Simulation summary

Task: estimate the PBEsol (partly with r2SCAN force constants) + T-matrix result for Zr on Mg's site in MgO (Fm-3m) (charge +2) (remark: not checked against measurements; the defect's scattering is probably a little low; a weak resonance can come from the cell's size).
Answer: resonant phonon-scattering frequency 4.9 THz

Task: estimate the rev-vdW-DF2 result for AlH2Cl(ads) → AlH2(ads) + Cl(ads) on Al-terminated θ-phase CuAl2(001) (remark: this method missed its lab check).
Answer: activation barrier from the adsorbed reactant 0.25 eV and energy of the transition state relative to the gas-phase reactant -1.51 eV

Task: estimate the LAK with a full core hole on r2SCAN geometries result for an O atom (neighbours Ga at 1.85 Å (which has 4 O), In at 2.19 Å (6 O), In at 2.23 Å (6 O), In at 2.63 Å (6 O); 3.93 Å from the defect) at an O vacancy (charge +2; the missing O was bonded to 2 Ga and 1 Zn; nearest metals Ga at 2.3 Å, Zn at 2.4 Å, Ga at 2.4 Å, Ga at 3.1 Å and In at 3.5 Å) in amorphous-phase InGaZnO4 (1 eV broadening applied, energy calibrant: measured ZnO peak) (remark: such values missed their lab check; a learned potential made the glass).
Answer: onset of the O K-edge absorption (where the cross-section reaches 0.25 Mb) 531.97 eV, centroid of the O K-edge absorption (over 528 to 548 eV) 538.30 eV, peak energy of the O K-edge absorption (1st of 3 peaks) 533.7 eV, peak energy of the O K-edge absorption (2nd of 3 peaks) 538.0 eV and peak energy of the O K-edge absorption (3rd of 3 peaks) 546.1 eV

Task: estimate the r2SCAN + T-matrix and Boltzmann transport result for a Cu interstitial in cubic BN (boron nitride) (F-43m) (+1 charge state, 1 × 10²⁰ defects per cm³, excluding phonon scattering by free carriers) (remark: this method missed its lab check on dopants that give free carriers; the defect's scattering is probably a little low).
Answer: mean phonon-defect scattering rate (3 THz) 18 ns⁻¹, mean phonon-defect scattering rate (4 THz) 730 ns⁻¹, mean phonon-defect scattering rate (6 THz) 81 ns⁻¹, mean phonon-defect scattering rate (8 THz) 60 ns⁻¹, mean phonon-defect scattering rate (12 THz) 130 ns⁻¹ and mean phonon-defect scattering rate (16 THz) 190 ns⁻¹

Q: What does harmonic transition-state theory on rev-vdW-DF2 give for the reaction Si2H6* → SiH3SiH2* + H* on Mo(110) precovered with 10.7 Si per nm² (1.12 nm² cell) (remark: this method missed its lab check on clean surfaces' barriers)?
A: The log10 of the forward rate constant in s⁻¹ (200 °C) is 10.6, the log10 of the forward rate constant in s⁻¹ (300 °C) is 10.8, the log10 of the forward rate constant in s⁻¹ (400 °C) is 11.0, the log10 of the backward rate constant in s⁻¹ (300 °C, per site at unit coverages) is 2.0 and the log10 of the reaction probability per collision from the gas (300 °C) is -1.1.

Q: What does DFT (LDA) give for an antiparallel-stacked HfS2 bilayer (interlayer sliding, AbC AcB → AbC BaC) (compressive normal stress of 2 GPa across the layers, letters run bottom to top, capital letters denote anions) (remark: not checked against measurements)?
A: The 2D elastic constant C11 of one layer is 86.6 N/m and the 2D elastic constant C12 of one layer is 15.0 N/m.

Task: estimate the r2SCAN+rVV10 result for Ti adatom on freestanding 1H-MoS2 (monolayer) with one Mo atom substituted by Re (remark: this method missed its lab check; a lower state that displaces an atom of the sheet isn't counted).
Answer: binding energy (at its deepest site, against the free atom, positive if bound) 3.00 eV, energy relative to bulk Ti (at its deepest site) 1.88 eV and energy relative to an adatom on the pristine sheet (at its deepest site) -0.55 eV

Q: What does optB88-vdW//rev-vdW-DF2 give for cleavage of hydrogen from surface-bound CHNH, with CNH and H both staying adsorbed, on C54-TiSi2(111) terminated by silicon (remark: the same calculation in rev-vdW-DF2 missed its lab check)?
A: The activation barrier from the adsorbed reactant is 1.46 eV.